Computed values

## CdBiSb (C2/m)
r2SCAN+rVV10 results
average Bader volume per Cd atom: 23.9 Å^3
average Bader volume per Bi atom: 30.8 Å^3
average Bader volume per Sb atom: 31.4 Å^3